First-principles data

With GGA-PBEsol, we obtain for AgTlF6 (space group P-1, #2) a theoretical E_gap of 1.18 eV. With r2SCAN+U, we obtain for Mn3F8 (space group C2/m, #12) a theoretical E_gap of 1.06 eV. Calculations on LiMnO2 (lithium manganese(III) oxide) (space group Cm, #8) with r2SCAN+U+rVV10 yield a theoretical E_gap of 1.39 eV. With DD-r2SCANH, we obtain for NaSi2BO6 (space group P1, #1) a theoretical E_gap of 9.76 eV. With r2SCAN+U, we obtain for CrK2RbF6 (space group Fm-3m, #225) a theoretical E_gap of 4.32 eV. With r²SCAN, we obtain for Ba3Sn2O5S2 (space group I4/mmm) a theoretical E_gap of 0.98 eV. With HSE, we obtain for Ba2PtTe (space group R-3m) a theoretical E_gap of 1.59 eV. When GeO2 (P3121) is measured, the band gap is 6.6 eV (hexagonal, quartz type). With r2SCAN+D4, we obtain for quartz-type germania a theoretical E_gap of 4.25 eV. Calculations on NiMgBr4 (space group R-3m, #166) with r2SCAN+rVV10 yield a theoretical E_gap of 1.92 eV. With HSE06 with spin-orbit coupling, we obtain for Al2PbS4 (space group I422, #97) a theoretical E_gap of 2.23 eV. With HSE, we obtain for Au4Cs2SbP (space group I-4m2, #119) a theoretical E_gap of 1.73 eV. Calculations on SbO5P (space group C2/c, #15) with HSE yield a theoretical E_gap of 4.84 eV.